First-principles data

1. Au₃CuIn₂ [P3m1, trigonal]: PET-OMat-S (machine-learned potential) energy of formation -0.01 eV per atom
2. Y₃PdZn₂ [P4/mmm, tetragonal]: DFT-r2SCAN lattice constant a 3.546 Å, lattice constant c 10.58 Å, density 6.292 g/cm³, mean distance to the nearest neighbour 3.049 Å, shortest distance from Zn to its first shell of neighbours 3.060 Å, longest distance from Zn to its first shell of neighbours 3.546 Å
3. CdTiN₂ [I4̄2d, tetragonal]: MS1 volume 14.1 Å³ per atom
4. Sr₂MoCdO₆ [Fm3̄m, cubic]: DFT-r2SCAN volume 13.8 Å³ per atom
5. BaAu₂SnSeO₃ [P1, triclinic]: DFT-PBEsol density 7.748 g/cm³, mean distance to the nearest neighbour 2.135 Å, lattice constant a 4.453 Å, lattice constant b 6.111 Å, lattice constant c 6.815 Å, mean distance from the O site to its 2 nearest neighbours 2.019 Å
6. C₈H₄As₂ [P2₁/c, monoclinic]: optB88-vdW volume 14.6 Å³ per atom
7. MoNiAg₂Al₆ [Amm2, orthorhombic]: PET-OMat-S (machine-learned potential) (remark: without LO-TO splitting) top optical phonon 336 cm⁻¹
8. Ni₆Pd₂Sn₃Sb [Pmm2, orthorhombic], +1% strain applied along the [001] axis: DFT-PBEsol volume 15.9 Å³ per atom
9. AgInAl2Te4 [I-4]: DFT-PBEsol energy of formation -0.20 eV per atom
10. Cu₄InSn₂Sb [I4/mmm, tetragonal]: DFT-r2SCAN density of states within about 0.2 eV of the Fermi level 0.431 states/eV per atom
11. ZnO [Pm-3m]: revTPSS energy of formation -0.83 eV per atom [measured: ZnO (hexagonal, P63mc): formation enthalpy -350.5 kJ/mol, or -1.816 eV/atom (298 K)]
12. BaRhSbO₆ [P3̄1c, trigonal], using the BaRhBiO₆ cell parameters: vdW-DF-C09 largest spin moment on one atom 0.971 μB
13. Mg₂Hg₃ZnS₆ [P3m1, trigonal]: PET-OMat-S (machine-learned potential) bulk modulus 53 GPa
14. ZnGaAsS [R3m, rhombohedral], +1.6% (0001) biaxial strain: r²SCANh calculated band gap 1.87 eV
15. Co₃Ni [I4/mmm, tetragonal]: DFT-PBEsol density of states within about 0.2 eV of the Fermi level 1.015 states/eV per atom, spin polarisation near the Fermi level -71.51 %, largest spin moment on one atom 1.698 μB
16. Ba₄AsTe₂I [I4/mmm, tetragonal]: M06-SX calculated band gap 1.42 eV